Calculated properties

1. Si: silicon with 1 C, 1 N and 2 H added, and 1 Si removed, in charge state −1, structure 1213b7: r2SCAN energy change from the start -0.49 eV